Be₄FeMn (space group P-3m1, no. 164); r2SCAN meta-GGA; total magnetic moment per atom: 0.0 μB per atom
Sr2MnO2Cl2 (space group I4/mmm); r2SCAN+rVV10; total magnetic moment per atom: 0.0 μB per atom
K2MnF5 (space group C2/m); r2SCAN+U+rVV10; calculated E_g^dir: 2.21 eV
CsCl-type AgLi (space group Pm-3m, no. 221); r2SCAN meta-GGA; ρ: 6.14 g cm⁻³; signed distance to the hull of all other phases (positive above): 11 meV per atom; crystal binding energy relative to isolated atoms: 2.38 eV per atom; density of states at the Fermi energy: 0.28 per eV per atom [experiment: density = 5.99 g/cm³ (CsCl type)]
magnesium indium telluride (space group I-42m, no. 121); r2SCAN+rVV10; calculated E_g^dir: 1.17 eV
CaF₂Hf₃S₆ (space group R-3m, no. 166); r2SCAN+rVV10; ρ: 5.44 g cm⁻³; signed distance to the hull of all other phases (positive above): 49 meV per atom; crystal binding energy relative to isolated atoms: 5.92 eV per atom
I₆Mg₂Zr (space group P2₁/m, no. 11); r2SCAN+rVV10; mean atomic volume: 34 Å3/atom
Ga₂HfSe₄ (space group R3m, no. 160); r2SCAN+rVV10; formation enthalpy: -1.0 eV per atom
HgLiO (space group R-3m, no. 166); r2SCAN meta-GGA; ρ: 8.32 g cm⁻³; crystal binding energy relative to isolated atoms: 2.79 eV per atom
VZn3 (space group P4/mmm), (100) surface; r2SCAN meta-GGA; specific surface energy: 1.7 J m-2
K₂O₄SiZn (space group I-4, no. 82); r2SCAN+U; mean atomic volume: 14 Å3/atom
Cr₂NaO₄ (space group Cmcm, no. 63); r2SCAN meta-GGA; mean atomic volume: 10 Å3/atom
trirutile Cr₂O₆W; HSE06 hybrid DFT; total magnetic moment per atom: 0.0 μB per atom
As₅La₃Zr (space group P6₃/mcm, no. 193); r2SCAN meta-GGA; mean atomic volume: 24 Å3/atom
O₆SSc₂ (space group P-4, no. 81); PBE0; mean atomic volume: 12 Å3/atom
CoF₄Na (space group Fdd2, no. 43); a study of an altermagnet's splitting in HSE06 (with r2SCAN+U's k-mesh correction); HSE06 mean altermagnetic band splitting: 0.049 eV
aluminogermanate sodalite Al₃BrGe₃Na₄O₁₂; r2SCAN meta-GGA; ρ: 2.93 g cm⁻³; signed distance to the hull of all other phases (positive above): -15 meV per atom; crystal binding energy relative to isolated atoms: 5.10 eV per atom
Bi₂SeTe₂ (space group P-3m1, no. 164); r2SCAN+D4; ρ: 7.52 g cm⁻³; density of states at the Fermi energy: 0.033 per eV per atom [experiment: Bi2SeTe2 (kawazulite, R-3m): density = 8.08 g/cm³ (calculated from X-ray cell)]
FeO₄Rh (space group I4₁md, no. 109); a test of r2SCAN+U's magnetic order (no splitting calculated); HSE06 mean altermagnetic band splitting: 0.000 eV
AlIn₂N₃ (space group Cmc2₁, no. 36); r2SCAN meta-GGA; mean atomic volume: 14 Å3/atom
magnesium chromate (space group I-4, no. 82); r2SCAN+U; ρ: 1.70 g cm⁻³
Li₂Sc (space group P6/mmm, no. 191); DFT (PBE); ρ: 1.53 g cm⁻³; signed distance to the hull of all other phases (positive above): 212 meV per atom; crystal binding energy relative to isolated atoms: 2.23 eV per atom; density of states at the Fermi energy: 1.10 per eV per atom
WSeS (space group R-3m); r2SCAN+rVV10; mean atomic volume: 20 Å3/atom
MgP₂Zn₂ (space group P4₂/nmc, no. 137); r2SCAN+rVV10; mean atomic volume: 19 Å3/atom